We ran DFT-r2SCAN on SrFe4Si2P2 (P4/mmm) and found that its computed energy gap is 0.00 eV.
When yttrium beryllium oxide (Y2BeO4) (I4/mmm) is calculated with DFT-HSE06, the computed energy gap is 3.67 eV.